Simulation summary

Within PBEsol, wurtzite-structure GaN with 16.7% of its cation sites occupied by Yb (zero stress, one Ga40Yb8N48 special quasirandom structure (SQS)) (remark: not checked against measurements) is found to have a thickness-extensional coupling factor squared, k_t² of 5.0 %.